Crystal & Space group & Functional & Remark & Result \\
\hline
Ga$_{3}$Al$_{2}$N$_{2}$P$_{3}$ & #160 & SevenNet-l3i5 (machine-learned potential) & without LO-TO splitting & highest Γ-point phonon frequency 602 cm-1 \\
Li$_{2}$ZnScInSe$_{4}$S & #8 & LDA & doubtful: it includes the strain energy of another functional's geometry & E$_{form}$ -1.06 eV/atom \\
Rb$_{2}$AcYTeS$_{3}$ & #6 & PET-MAD-S 1.6 (machine-learned potential) & - & E$_{form}$ -2.03 eV/atom \\
AuAlSSe & #24 & PBEsol & without LO-TO splitting & highest Γ-point phonon frequency 411 cm-1 \\
MgCd2AsClI2 & Pm & r2SCAN & - & average distance from the Cd site to its first coordination shell 2.716 Å \\
ordered Cs$_{0.75}$K$_{0.25}$H & #65 & HSE06 & - & bulk modulus 10 GPa \\
Zr$_{2}$InSn & #123 & PBEsol & - & cell volume per atom 21.4 Å³ per atom \\
TaRuGe & #187 & PBEsol & - & min. optical phonon freq. at Γ (imag. as negative) 116.4 cm-1; phonon contribution to the basal-plane electrical resistivity at 300 K 29.43 μΩ-cm; phonon-limited electrical resistivity ρ$_{c}$ at 300 K 19.49 μΩ-cm; EPC constant λ 0.648; electron mean free path at 300 K 4.527 nm \\